At the LC-ωPBE-D3(BJ)/SMD//B3LYP-D4 level, the splitting of the silicon–hydrogen bond of SiH(GeH₃)F–H (a cluster mimicking SiGe) by the OH⁻ anion in water (3 additional explicit H₂O, etchant at 1 mol L⁻¹, associative reaction path) (remark: this method missed its lab check; no saddle was found, so a constrained structure stands in for it; in ωB97M-V/SMD it lies below a neighboring minimum, so is no barrier from that side) shows a Gibbs free energy difference ΔG at 25 °C of transition state 1 (Si-O formation accompanied by H transfer) with respect to the sum of the isolated reactants of 31.9 kJ mol⁻¹.
At the transition-state theory on ωB97M-V//r2SCAN+rVV10 level, the reaction O-SiH2I* + H2O → O-SiH2(OH)* + HI (co-reactant's ligand exchange; following O-H* + SiH2I2 → O-SiH2I* + HI; the grafted Si is bonded to one O of the surface) on a-SiO₂ with 4.1 OH/nm² (A = 1.45 nm² per surface cell) (remark: r2SCAN+rVV10 missed its lab check on barriers; one patch of a glass that a learned potential made) shows a lg(k/s⁻¹), adsorbed state → TS, at 300 °C of 5.0 and a lg(k/s⁻¹), adsorbed state → TS, at 400 °C of 5.9.
At the r2SCAN+rVV10 level, the reaction [C2H5O]* + RuCp2 → C5H5* + [C2H5O]Ru(C5H5) (RuCp2 = bis(cyclopentadienyl)ruthenium) at a full inhibitor layer of ethanol (bound by EtOH → C2H5O* + ½ H2; 6.7 per nm²), less one molecule per cell, on clean TiN(100) (A = 1.78 nm² per cell) (remark: not checked against measurements; a lower path may exist; from a constrained structure, not a true saddle; its electronic state is in doubt) shows an activation barrier relative to the adsorbed state of 4.78 eV.
At the HISS level, interstitial C near the interface of SiO2 on the polar faces of 4H-SiC (0.6 Å into the amorphous SiO2 from interface 2, the C face, (000-1), of 4H-SiC against SiO2, bonded to 1 C + 2 O at charge +2, bonded to 1 C + 1 H + 1 O + 1 Si at charge -2) (remark: one site in one model; a metastable level in HSE06; includes a wider rearrangement of the stack; the same calculation in HSE06 missed its lab check) shows an E(+2/+1) − EV in terms of the 4H-SiC valence band edge of 1.35 eV and an E(+1/0) − EV in terms of the 4H-SiC valence band edge of 0.07 eV.
At the rev-vdW-DF2 level, CF₃CO(ads) on N-precovered Rh(111) with an N areal density of 4.0 × 10^14 cm⁻² (in-plane cell area 1.01 nm²) shows a minimum bond length from adsorbed-species oxygen to surface rhodium of 2.08 Å, a minimum bond length from adsorbed-species carbon to surface rhodium of 2.11 Å, an internal O-C bond length of the adsorbate of 1.28 Å, a C–C bond distance in the adsorbate of 1.55 Å and a longest C-F bond length in the adsorbate of 1.36 Å.
At the RPBE//rev-vdW-DF2 level, the formation of Ti(N(CH₃)₂)2Cl* and Al(CH₃)₃Cl* from Ti(N(CH₃)₂)2Cl₂* and Al(CH₃)₃* on the Al termination of Al₃Ti(110) (remark: this method puts whole depositions too far uphill) shows a reaction energy with each species adsorbed separately of -0.11 eV.
At the PBEsol level, (Y, Si)-codoped ZrO₂ in the antipolar Pbca structure (12.5% and 6.25% cation substitution, respectively, with compensating vacancies at 3.12% of O sites) (stress-free, Zr₂₆Y₄Si₂O₆₂ SQS supercell, one configuration) (remark: not checked against measurements) shows a calculated energy gap (counting any defect levels) of 3.65 eV.
According to r2SCAN, chromium at a substitutional site (Cr_Ge) in diamond-cubic Ge (Fd3̄m) (most favourable atomic arrangement for each defect charge) has a lowest eigenvalue of the elastic dipole tensor in charge state -2, with the Fermi level at the VBM (positive for lattice expansion) of -0.6 eV, an elastic dipole P_mid (intermediate eigenvalue, positive for outward expansion of the crystal), charge -2, EF = VBM of 5.2 eV and a largest eigenvalue of the defect force-dipole tensor at charge -2, with the Fermi level at the valence band edge (positive when the defect expands the lattice) of 5.2 eV.
At the ωB97M-V//ωB97X-D3(BJ) level, the gas-phase dissociation ZnMe(hfac) → ZnMe + hfac (hfac: hexafluoroacetylacetonato) (remark: not checked against measurements) shows a bond dissociation energy at 0 K of 4.46 eV.
At the harmonic transition-state theory on optB88-vdW//rev-vdW-DF2 level, SiI₂(ads) → SiI(ads) + I(ads) on Si-terminated tetragonal WSi₂(112) (remark: the same calculation in rev-vdW-DF2 missed its lab check on barriers; a pose with a barely broken bond is lower; the saddle is mainly another motion than the bond's breaking) shows a decadic logarithm of the forward rate coefficient in s⁻¹ at 200 °C of 11.5, a decadic logarithm of the forward rate coefficient in s⁻¹ at 300 °C of 11.6 and a decadic logarithm of the forward rate coefficient in s⁻¹ at 400 °C of 11.7.
At the r2SCAN+rVV10 level, a single NO molecule on freestanding ML h-BN with one O-substituted nanopore (central N + 3 nearest neighbors removed, 6 edge atoms replaced) (in its physisorption well on the way out) shows a COM distance from the sheet midplane of 2.34 Å, a lateral COM distance from the defect centre of 0.10 Å, an angle between the line from the molecule's N to its O and the normal that points away from the sheet of 175 degrees, a charge carried by the molecule according to Bader partitioning of -0.01 e, a shortest distance from the molecule's O to the sheet's O of 3.06 Å and a minimum molecule–sheet distance d(O_mol–B_sheet) of 3.36 Å.
According to r2SCAN, an O atom (neighbours Ga at 1.88 Å (which has 4 O), Ga at 1.91 Å (4 O), Zn at 2.05 Å (4 O), Zn at 2.23 Å (4 O); 2.73 Å from the defect) at an O vacancy holding two H (charge 0; as two H on metals; the missing O was bonded to 2 Ga and 1 Zn; nearest metals Ga at 1.9 Å, Zn at 2.1 Å, Ga at 2.5 Å, Ga at 3.1 Å and Zn at 3.4 Å) in amorphous InGaZnO4 (remark: not checked against measurements; a learned potential made the glass; with the core hole its sign may differ) has an O 1s binding energy shift in the initial-state approximation, relative to the O mean in the pristine film of 1.21 eV and a change in the atom's initial-state O 1s binding energy on introducing the defect of 0.61 eV.